First-principles data

Crystal; Space group; System; Theory; Remark; Result
an adlayer of atomic Br on Si/Ti-terminated C54-TiSi2(131) (axes a < b < c); -; 1.11 nm² cell; RPBE//rev-vdW-DF2; not checked against measurements; "mean reaction energy per adsorbate for forming the adlayer from Br2(g), at 8.1 nm⁻² -1.31 eV; mean reaction energy per adsorbate for forming the adlayer from Br2(g), at 9.0 nm⁻² -1.10 eV"
scission of surface-bound CH2CNCH2 into surface-bound CH2CN and CH2 on Cu(111); -; -; r2SCAN+rVV10//rev-vdW-DF2; not checked against measurements; ΔrE for separately adsorbed species 0.47 eV
Si3N4; P63/m; β-Si3N4-type structure, in tension along [2-1-13], other stresses relaxed; DFT-r2SCAN; -; initial modulus of elasticity 314 GPa
a free-standing (111) film of 3 cation layers cut from monoclinic (P21/c) HfO2; -; with 4 H2O taken up on each face per 49 Å² cell; r2SCAN+rVV10; not checked against measurements; "average Bader charge per cation in cation layer 1 from each surface, both sides averaged 2.66 e; average Bader charge per cation in cation layer 2 from each surface, both sides averaged 2.66 e"
amorphous indium gallium zinc oxide with an atomic ratio of In:Ga:Zn = 5:1:6; -; "In atom (bonded to 6 O; 3.09 Å from the defect) at interstitial H (charge +1; as a hydroxyl; nearest metals Zn at 2.5 Å, In at 2.5 Å, Ga at 2.6 Å, Zn at 2.7 Å and Zn at 3.0 Å)"; DFT-r2SCAN; "such values missed their lab check, which had only other elements; a learned potential made the glass; includes a lasting rearrangement of the glass"; "indium-115 quadrupolar coupling C_Q 213 MHz; asymmetry ηQ of the quadrupole coupling tensor 0.58"
Nb; Im-3m, cubic; in shear on (123) along [-1-11], other stresses relaxed; DFT-r2SCAN; -; strain energy at 1.4% shear strain 0.2 meV/atom
a-Al2O3 between two TaN(001) contacts (4.8 extra O/nm²); -; "added Al atom (bonded to 1 O at 1.76 Å and 3 N at 1.83 to 2.00 Å; 0.3 Å outside the electrode's outer plane) at Al on Ta's site (0.3 Å outside the electrode's outer plane) in a stack"; DFT-r2SCAN; "one small model of the interface; the stack has a lower, rebuilt form"; Bader atomic charge QB(Al) in the electronic ground state 2.52 e
chain-C6 adsorbed on Mo(321); -; chain-C6: a chain of bare carbon atoms; r2SCAN+rVV10//rev-vdW-DF2; the same calculation in rev-vdW-DF2 missed its lab check; E_f (vs. CH4(g), H2(g)) 7.43 eV